Computed values

| Formula | Symmetry | System | Method | Remark | Result |
|---|---|---|---|---|---|
| VPt2S4Te2 | C2/m | - | LDA | - | DOS near E_F (about ±0.2 eV) 0.451 states/eV per atom; maximum atom-resolved spin moment 1.298 μB |
| RbKS | Pnma | - | PET-OMat-S+D3(BJ) (machine-learned potential) | - | G_VRH 9.76 GPa; E_VRH 25.14 GPa; Voigt-Reuss-Hill Poisson ratio ν_VRH 0.288; longitudinal wave velocity of the polycrystalline aggregate 3.460 km s⁻¹; polycrystalline transverse sound velocity 1.887 km s⁻¹; Debye temperature from elastic wave velocities 198.1 K |
| LiCa5Ag5Sn | Imm2 | - | HSE | - | calculated VBM–CBM gap 0.0 eV |
| Au2Ag2Ga | C2/c | - | r²SCAN | - | enthalpy of formation -0.1 eV per atom |
| Sb4S3Se3 | - | two-dimensional (2D) nanosheet, ε_biax = +4% in plane | HSE06@PBE | - | calculated min. direct gap 1.685 eV |
| KBiF6 | R-3 | - | N12 | - | average electron effective mass 1.31 m_e |
| In3Al2P3As2 | R3m | - | r²SCAN | - | calculated VBM–CBM gap 1.1 eV |
| Ti2AuAg | Pmma | - | GGA-PBEsol | - | mean atomic volume 16 Å³/atom |
| ZrTaPd8 | Cmmm | - | MACE-MPA-0 (machine-learned potential) | - | mean atomic volume 16 Å³/atom |
| C15 ScAl2 | - | - | HSE | - | mean atomic volume 18 Å³/atom |
| Li3VSSe3 | R3m | - | GGA-PBEsol | without LO-TO splitting | maximum zone-center phonon frequency (no LO-TO splitting) 502 cm-1 |
| GeS2 | I-42d | under uniaxial strain of +3% in the [001] direction | HSE | - | mean transverse strain ε_trans -1.575 % |
| Ba3Nb2TiO9 | P-3m1 | at 10 GPa | r²SCAN | - | mean atomic volume 13 Å³/atom |
| Cd3BeS2Te2 | Pmm2 | - | PET-MAD-S 1.6 (machine-learned potential) | - | G_VRH 19.01 GPa; E_VRH 50.84 GPa; Voigt-Reuss-Hill Poisson ratio ν_VRH 0.337; longitudinal wave velocity of the polycrystalline aggregate 3.866 km s⁻¹; polycrystalline transverse sound velocity 1.917 km s⁻¹; Debye temperature from elastic wave velocities 214.3 K |
| PtC | R-3m | - | LDA | - | DOS near E_F (about ±0.2 eV) 0.408 states/eV per atom; average band velocity magnitude at E_F 6.889 10⁵ m/s |
| ZrPdAuIn | F-43m | (111) plane strained biaxially by +2%, remaining dimensions unchanged | LDA | - | DOS near E_F (about ±0.2 eV) 0.472 states/eV per atom; average band velocity magnitude at E_F 5.634 10⁵ m/s |
| Ca2In3Cu2 | C2/m | - | AM05 | - | DOS near E_F (about ±0.2 eV) 0.445 states/eV per atom |
| MgTaRu2 | Fm-3m | - | vdW-DF3-opt2 | - | stiffness matrix element C44 93.71 GPa; Voigt-Reuss-Hill Poisson ratio ν_VRH 0.304; longitudinal wave velocity of the polycrystalline aggregate 5.453 km s⁻¹; polycrystalline transverse sound velocity 2.895 km s⁻¹; Debye temperature from elastic wave velocities 390.1 K |
| Ti2PtSiGe | Immm | - | r²SCAN | doubtful: the average over energy may be far from the value at the Fermi level itself, and can even change the other way | DOS near E_F (about ±0.4 eV) 0.601 states/eV per atom |
| Hf4GaGeSi2 | P-6m2 | - | PET-MAD-S 1.6 (machine-learned potential) | - | K_0 107 GPa |
| PdAl2 | Fm-3m | - | LDA | - | DOS near E_F (about ±0.2 eV) 0.380 states/eV per atom; average band velocity magnitude at E_F 10.63 10⁵ m/s; G_VRH 38.75 GPa; E_VRH 105.5 GPa; stiffness matrix element C11 170.5 GPa; stiffness matrix element C12 103.9 GPa |
| Zr4NO | P-42_1m | - | r²SCAN | - | ρ_calc 6.799 g/cm^3; average nearest-neighbor distance 2.243 Å |
| Mg3La3NiPd2 | P-62m | - | optB88-vdW | - | DOS near E_F (about ±0.2 eV) 0.728 states/eV per atom |
| Ir4Sb4TeS3 | R3 | - | GGA-PBEsol | - | stiffness matrix element C13 97.18 GPa; stiffness matrix element C33 236.7 GPa; stiffness matrix element C44 100.4 GPa; median energy of optical transitions 3.385 eV; Voigt-Reuss-Hill Poisson ratio ν_VRH 0.257; longitudinal wave velocity of the polycrystalline aggregate 5.043 km s⁻¹ |